Compound  Space group  System  Method  Lattice constant a [Å]  Lattice constant c [Å]  Mean distance from the doped site to its 8 nearest neighbours [Å]  Change in volume per atom [%]
tetragonal Nb₅Se₂  I4/mmm  Nb-site Ta (8-fold site), 1 out of 25  r2SCAN+D3(BJ)  3.349  23.28  2.868  -0.006